DFT results

Formula & Symmetry & Method & Result \\
\hline
monoclinic C₁₈H₁₄BrNO & #4 & r2SCAN+rVV10 shifted to the HSE06 gap & refractive index extrapolated to infinite wavelength 2.01; electronic dielectric constant 4.03; 589 nm refractive index 2.28; Δn (long-wavelength limit) 0.408; double refraction for 589 nm light 0.712; direct absorption onset at α = 1 μm⁻¹ 2.49 eV \\
triclinic Bi₂O₇Se & #1 & r²SCAN & stiffness coefficient c44 35.9 GPa; stiffness coefficient c55 25.2 GPa; stiffness coefficient c66 25.6 GPa; stiffness coefficient c14 0.2 GPa; stiffness coefficient c15 -0.2 GPa; stiffness coefficient c16 8.1 GPa \\
triclinic Cl₈H₂IrRb & #2 & r2SCAN+rVV10 & volume 23 Å3/atom \\
orthorhombic B₄NbSc & #71 & r²SCAN & CIELAB lightness L* 77; colour parameter a* 1; CIELAB b* (+ yellow, − blue) 2; chroma C* 3 \\